| Formula | Case | Method | Remark | Result |
|---|---|---|---|---|
| a shorted capacitor of tetragonal (P4mm) PbTiO3 (001) between Ru-ended RuAl(001) electrodes | 16 cation planes thick, ending in TiO2 below and PbO above, CsCl-type RuAl strained to fit the film, abrupt single-domain model, at the top electrode | PBEsol on r²SCAN+rVV10 geometries | the same calculation in r2SCAN+rVV10 missed its lab check; the electrode is strained by up to 8.0%; carriers spilled into the film in r2SCAN+rVV10, so barriers and fields reflect a pinned band edge, not the interface; includes any change in the interface's bonding | change in electron barrier height on polarisation reversal (pointing away from the electrode minus towards it) -0.12 eV |
| bixbyite diindium trioxide | vacancy–N complex (Va_In–N_O), on the In site with 6 O neighbours at a mean 2.19 Å, net spin 0 μB at charge +2 and 1 μB at charge +1 | DD-r²SCAN | it has rearranged away from the named sites; one charge is never the lowest (negative U); such values missed their lab check | vertical photoionization energy for electron emission from charge state +1 2.42 eV |